formula & space group & case & functional & result \\
\hline
ordered Mg$_{0.5}$Zn$_{0.5}$Hf$_{0.5}$Zr$_{0.5}$ & No. 99 & (110)-oriented surface, slab thickness = 10.9 Å & HISS+SOC & D(E) averaged from about 0.2 eV below to about 0.2 eV above E$_{F}$ 0.644 states/eV per atom \\
titanium vanadium carbide Ti$_{2}$VC$_{3}$ & No. 139 & N at the C position (next to 5 Ti and 1 V), 16.7% N doping & HISS & D(E) averaged from about 0.4 eV below to about 0.4 eV above E$_{F}$ 0.296 states/eV per atom \\